At the DFT (PBEsol) level, the neutral In_i defect in ordered In0.5Ga0.5S0.75Te0.25 [Pm, no. 6] (32-atom simulation cell, with respect to the elemental phases) (remark: doubtful: it relaxed to a cell whose proportions differ from the given one's by over 8%) shows a formation energy E_f of 1.68 eV.
According to TM, the neutral Al_Pt defect (next to 2 Al, 1 Ge, 4 Pt and 4 Sc) in AlGePt4Sc2 [Amm2, no. 38] (24-atom simulation cell, with respect to the elemental phases) (remark: doubtful: it includes the strain energy of another functional's geometry) has a formation energy E_f of 1.03 eV.
At the HSE06 hybrid DFT level, the neutral Vac_Mg defect (next to 1 Ir, 3 Mg and 12 Zn) in IrMg3Zn8 [Cm, no. 8] (36-atom simulation cell, with respect to the elemental phases) (remark: doubtful: it includes the strain energy of another functional's geometry) shows a formation energy E_f of 1.10 eV.
According to r2SCAN+SOC, the neutral B_i defect in C3Ru2Ti5 [R-3m, no. 166] (40-atom simulation cell, with respect to the elemental phases) (remark: doubtful: it includes the strain energy of another functional's geometry) has a formation energy E_f of -0.39 eV.
According to r2SCAN meta-GGA, the neutral Vac_Cu defect (site 2 of 3) in AuCu5 [Cmmm, no. 65] (36-atom cell, Au-rich growth conditions) has a formation energy E_f of 0.95 eV.
At the MACE-MPA-0 (machine-learned potential) level, the neutral Vac_Al defect in Al4FeSc2Si2 [I4/mmm, no. 139] (36-atom simulation cell, with respect to the elemental phases) shows a formation energy E_f of 2.20 eV.
At the r2SCAN meta-GGA level, the neutral Vac_Ni defect in NiPdSb2Sr [P4/nmm, no. 129] (30-atom simulation cell, with respect to the elemental phases) shows a formation energy E_f of 0.19 eV.
According to r2SCAN+rVV10, the neutral W_Ru defect in Co2RuW [P4/mmm, no. 123] (32-atom simulation cell, with respect to the elemental phases) has a formation energy E_f of 0.72 eV.
According to r2SCAN meta-GGA, the neutral Te_i defect in BaMo6Te8 [R-3, no. 148] (30-atom simulation cell, with respect to the elemental phases) has a formation energy E_f of 2.02 eV.
According to HSE06 hybrid DFT, the neutral Vac_Pd defect (site 2 of 3) in La2NiPd4Sb3 [P-4m2, no. 115] (30-atom simulation cell, with respect to the elemental phases) (remark: doubtful: it includes the strain energy of another functional's geometry) has a formation energy E_f of 1.56 eV.
At the r2SCAN+D4+SOC level, the neutral Vac_Se defect (4-fold site) in Cu3KSe2 [C2/m, no. 12] (36-atom simulation cell, with respect to the elemental phases) (remark: doubtful: it includes the strain energy of another functional's geometry) shows a formation energy E_f of 2.24 eV.
According to r2SCAN meta-GGA, a neutral Se vacancy (site 1 of 2) in CdZnSeTe [I212121] (32-atom cell, from the pure elements) has a formation energy E_f of 3.26 eV.
At the r2SCAN+SOC level, the neutral Cu_Al defect in AlCuIrTi [F-43m, no. 216] (32-atom simulation cell, with respect to the elemental phases) shows a formation energy E_f of 1.64 eV.
According to DFT (PBEsol), the neutral Cu_Ir defect in Cu3IrMg4 [P4/mmm, no. 123] (32-atom simulation cell, with respect to the elemental phases) has a formation energy E_f of 0.48 eV.
According to r2SCAN+SOC, the neutral Vac_Pd defect in CuPdSn4 [Fmmm, no. 69] (24-atom simulation cell, with respect to the elemental phases) (remark: doubtful: it includes the strain energy of another functional's geometry) has a formation energy E_f of 1.24 eV.
At the SOGGA level, the neutral Ar_i defect in AlBaGa2Zn [I-4m2, no. 119] (25-atom simulation cell, with respect to the elemental phases) (remark: doubtful: it includes the strain energy of another functional's geometry) shows a formation energy E_f of 4.33 eV.
According to r2SCAN meta-GGA, the neutral Vac_In defect in GaInN3Sc [Cc, no. 9] (36-atom simulation cell, with respect to the elemental phases) has a formation energy E_f of 6.25 eV.
At the vdW-DF-cx level, the neutral Vac_S defect (site 3 of 5) in Cd5S5TeZn [Cm, no. 8] (36-atom simulation cell, with respect to the elemental phases) (remark: doubtful: it includes the strain energy of another functional's geometry) shows a formation energy E_f of 3.03 eV.
At the PET-OMat-S (machine-learned potential) level, the neutral Vac_Se defect (site 2 of 3) in Cl6ISe6W [P-1, no. 2] (28-atom simulation cell, with respect to the elemental phases) (remark: doubtful: it includes the strain energy of another functional's geometry) shows a formation energy E_f of 0.17 eV.
According to r2SCAN meta-GGA, the neutral Va_Mo defect in MoV5 [P-3m1, no. 164] (36-atom cell, V-rich growth conditions) has a formation energy E_f of 3.11 eV.
According to HSE06 hybrid DFT, the neutral Te_Pb defect (next to 5 Se and 1 Te) in CdPb5Se3Te3 [P1, no. 1] (24-atom simulation cell, with respect to the elemental phases) (remark: doubtful: it includes the strain energy of another functional's geometry) has a formation energy E_f of 1.79 eV.
At the MACE-MPA-0 (machine-learned potential) level, the neutral Vac_O defect (site 7 of 8) in GeHfO8Sn2 [Cm, no. 8] (36-atom simulation cell, with respect to the elemental phases) shows a formation energy E_f of 3.34 eV.
At the vdW-DF3-opt2 level, a neutral Cu-on-Ga antisite in CuGa4AlTe8 [P-42m] (28-atom cell, from the pure elements) (remark: doubtful: it includes the strain energy of another functional's geometry) shows a formation energy E_f of 0.98 eV.
At the r2SCAN meta-GGA level, the neutral Sc_Sb defect in As3Sb2Sc6Te [C2/m, no. 12] (36-atom simulation cell, with respect to the elemental phases) shows a formation energy E_f of 4.24 eV.
According to r2SCAN meta-GGA, the neutral Vac_Te defect (4-fold site) in AuNiTe4 [P2/m, no. 10] (24-atom simulation cell, with respect to the elemental phases) has a formation energy E_f of 0.61 eV.
At the DFT (PBEsol) level, the neutral Bi_Pd defect in BiPd4Pt4 [I4/mmm, no. 139] (27-atom simulation cell, with respect to the elemental phases) shows a formation energy E_f of 0.57 eV.
At the r2SCAN meta-GGA level, the neutral Vac_Cu defect (next to 3 Al and 8 Cu) in Al3Cu7Ru2 [P3m1, no. 156] (36-atom simulation cell, with respect to the elemental phases) shows a formation energy E_f of 0.45 eV.
At the r2SCAN meta-GGA level, a neutral W vacancy (site 3 of 3) in NbW3Se6Te2 [Pm] (24-atom cell, from the pure elements) (remark: doubtful: it includes the strain energy of another functional's geometry) shows a formation energy E_f of 3.57 eV.
According to rVV10, the neutral Vac_S defect (site 2 of 4) in Mo2S8WZr [P-6m2, no. 187] (36-atom simulation cell, with respect to the elemental phases) has a formation energy E_f of 3.57 eV.
At the r2SCAN meta-GGA level, a neutral Si vacancy (site 2 of 2) in NbSi4C5 [I-4m2] (50-atom cell, from the pure elements) shows a formation energy E_f of 3.97 eV.
According to DFT (PBEsol), the neutral Vac_S defect (site 6 of 6) in CdS3Zn2 [Cm, no. 8] (36-atom simulation cell, with respect to the elemental phases) has a formation energy E_f of 2.10 eV.
According to HSE06 hybrid DFT, the neutral Vac_Zn defect (site 2 of 4) in ordered ZnS0.25Se0.75 [Cm, no. 8] (32-atom simulation cell, with respect to the elemental phases) (remark: doubtful: it includes the strain energy of another functional's geometry) has a formation energy E_f of 4.58 eV.